Computed values

Q: What does HSE06 + spin-orbit coupling give for holes in the valence band of c-indium oxide (remark: The holes are so heavy that they may hop rather than move in bands, which the calculation assumes)?
A: The Seebeck coefficient S at T = 300 K and doping concentration 1e+18 cm⁻³ is 804 μV/K, the Seebeck coefficient S at T = 300 K and doping concentration 1e+19 cm⁻³ is 606 μV/K, the Seebeck coefficient S at T = 300 K and doping concentration 1e+20 cm⁻³ is 408 μV/K and the Seebeck coefficient S at T = 300 K and doping concentration 1e+21 cm⁻³ is 210 μV/K.

Task: estimate the r2SCAN result for CoMoP (space group Pnma).
Answer: formation energy from the elements -0.56 eV/atom

Task: estimate the r2SCAN + spin-orbit coupling result for holes in the valence band of cadmium cyanamide (space group R-3m).
Answer: maximum S²σ/τ at 300 K 56 ×10¹⁰ W/(m K² s), maximum S²σ/τ at 600 K 110 ×10¹⁰ W/(m K² s) and maximum S²σ/τ at 900 K 150 ×10¹⁰ W/(m K² s)

Task: estimate the HSE06 + spin-orbit coupling result for holes in the valence band of TeSeO4 (space group Cc).
Answer: Seebeck coefficient S at T = 600 K and doping concentration 1e+18 cm⁻³ 751 μV/K, Seebeck coefficient S at T = 600 K and doping concentration 1e+19 cm⁻³ 553 μV/K, Seebeck coefficient S at T = 600 K and doping concentration 1e+20 cm⁻³ 355 μV/K and Seebeck coefficient S at T = 600 K and doping concentration 1e+21 cm⁻³ 161 μV/K